Simulation summary

With perturbation theory (r2SCAN), we obtain for ilmenite sodium bismuthate(V) (No. 148) an ε_inf specified in the AMSET settings of 4.0.
Calculations on AgCd2AlTe4 (No. 121) (temperature: 300, bands: hse06, carriers: electrons, doping: 19) with perturbation theory (r2SCAN) yield an ε_inf specified in the AMSET settings of 7.5.
Calculations on Zn2SeS (No. 115) with perturbation theory (r2SCAN) yield an ε_inf specified in the AMSET settings of 5.9.
With perturbation theory (r2SCAN), we obtain for KLiO (No. 64) (temperature: 300, bands: hse06, carriers: electrons, doping: 19) an ε_inf specified in the AMSET settings of 2.8.
Calculations on Zn2GaO2N (Cmc21) (temperature: 600, bands: hse06, carriers: electrons, doping: 19) with perturbation theory (r2SCAN) yield an ε_inf specified in the AMSET settings of 4.7.
Calculations on Cd3Zn2TeSe4 (No. 44) with perturbation theory (r2SCAN) yield an ε_inf specified in the AMSET settings of 6.9.
With perturbation theory (r2SCAN), we obtain for Ga4GeAs2Se (No. 121) an ε_inf specified in the AMSET settings of 11.8.
Calculations on chalcopyrite copper gallium selenide with perturbation theory (r2SCAN) yield an ε_inf specified in the AMSET settings of 9.6.
Calculations on Ba3CeTe7 (No. 44) with perturbation theory (r2SCAN) yield an ε_inf specified in the AMSET settings of 10.4.
Calculations on Cu2SiSe3 (Cc) with perturbation theory (r2SCAN) yield an ε_inf specified in the AMSET settings of 10.2.
Calculations on chalcopyrite ZnSnAs2 (I-42d) with perturbation theory (r2SCAN) yield an ε_inf specified in the AMSET settings of 13.7.
Calculations on CuAlGeSe4 (No. 82) with perturbation theory (r2SCAN) yield an ε_inf specified in the AMSET settings of 8.3.
With perturbation theory (r2SCAN), we obtain for CaZn2P2 (P-3m1) (temperature: 600, bands: hse06, carriers: holes, doping: 19) an ε_inf specified in the AMSET settings of 9.6.
Calculations on aragonite-type strontium carbonate with perturbation theory (r2SCAN) yield an ε_inf specified in the AMSET settings of 2.6.
With perturbation theory (r2SCAN), we obtain for La3BiO7 (No. 63) an ε_inf specified in the AMSET settings of 4.6.
With perturbation theory (r2SCAN), we obtain for MgSn2O3 (Pnma) an ε_inf specified in the AMSET settings of 6.4.
With perturbation theory (r2SCAN), we obtain for BiIrSe (P213) an ε_inf specified in the AMSET settings of 20.7.
With perturbation theory (r2SCAN), we obtain for InGa7As8 (No. 216) (temperature: 600, bands: hse06, carriers: holes, doping: 19) an ε_inf specified in the AMSET settings of 12.0.
With perturbation theory (r2SCAN), we obtain for BiScSe3 (No. 11) an ε_inf specified in the AMSET settings of 10.1.
Calculations on rhombohedral indium zinc sulfide with perturbation theory (r2SCAN) yield an ε_inf specified in the AMSET settings of 6.8.
Calculations on TlIn5S6 (No. 11) with perturbation theory (r2SCAN) yield an ε_inf specified in the AMSET settings of 7.6.
Calculations on Sr3AsP2 (No. 189) with perturbation theory (r2SCAN) yield an ε_inf specified in the AMSET settings of 6.8.
With perturbation theory (r2SCAN), we obtain for Mg2CdSeS2 (No. 36) an ε_inf specified in the AMSET settings of 4.5.
With perturbation theory (r2SCAN), we obtain for GaAlSb2 (No. 160) an ε_inf specified in the AMSET settings of 12.5.